Calculated properties

compound & space group & theory & remark & highest zone-center phonon frequency [cm⁻¹] \\
\hline
monoclinic VPt4Pd2 & No. 12 & SevenNet-0 (machine-learned potential) & without LO-TO splitting & 187 \\
tetragonal Sc3CoIn2 & No. 123 & MACE-MPA-0 (machine-learned potential) & without LO-TO splitting & 232 \\
tetragonal Li2RaSnSe4 & No. 121 & PBEsol & without LO-TO splitting & 300 \\
orthorhombic Hf2Zr2NbN5 & No. 44 & PBEsol & without LO-TO splitting & 560 \\
tetragonal Mn5Fe2Ni3 & No. 123 & MEAM (force field) & without LO-TO splitting & 303 \\
monoclinic Ca6O5F & No. 12 & PBEsol & without LO-TO splitting & 427 \\
trigonal MnRh3Ga2 & No. 164 & SevenNet-0 (machine-learned potential) & without LO-TO splitting & 211 \\
tetragonal RhPd4Zn5 & No. 123 & PET-OMAD-S (machine-learned potential) & without LO-TO splitting & 214 \\
tetragonal Sc5RuAl4 & No. 123 & PBEsol & without LO-TO splitting & 323 \\
tetragonal Sc4ZrAg & No. 123 & PBEsol & without LO-TO splitting & 192 \\
tetragonal ZrCo4P2 & No. 136 & r²SCAN & doubtful; without LO-TO splitting & 397 \\
monoclinic Sr2CuGe2 & No. 12 & PET-OMat-S (machine-learned potential) & without LO-TO splitting & 224 \\
trigonal CsPbTlCl6 & No. 149 & PBEsol & without LO-TO splitting & 239 \\
tetragonal SrIrPdGa2 & No. 129 & PET-OMat-S (machine-learned potential) & without LO-TO splitting & 208 \\
trigonal ordered LaPtSb0.5P0.5 & No. 156 & PET-OMat-S (machine-learned potential) & without LO-TO splitting & 203 \\
Mg2IrZn2 & C2/c & PBEsol & without LO-TO splitting & 344 \\
orthorhombic Sc6Au5Ag & No. 65 & SevenNet-0 (machine-learned potential) & without LO-TO splitting & 184 \\
rhombohedral Mg2SeI2 & No. 166 & MACE-MPA-0+D3(BJ) (machine-learned potential) & without LO-TO splitting & 325 \\
BaAg2GaGe & P4/nmm & PET-OMAD-S (machine-learned potential) & without LO-TO splitting & 160 \\
TaMo3C2N2 & P-6m2 & PBEsol & without LO-TO splitting & 708 \\
Nb5Ni & Cmmm & PET-OMat-S (machine-learned potential) & without LO-TO splitting & 236 \\
cubic NbNiCuAl & No. 216 & SevenNet-0 (machine-learned potential) & without LO-TO splitting & 228 \\
tetragonal TiFe2Co5 & No. 139 & PBEsol & without LO-TO splitting & 320 \\
In2Al3P4Sb & Cm & PET-OMat-S (machine-learned potential) & without LO-TO splitting & 415 \\